At the r²SCAN level, substitutional Ta on the Sn site in cassiterite (SnO₂) (net charge +1 e) shows a displacement of Ta from the lattice site of 0.00 Å.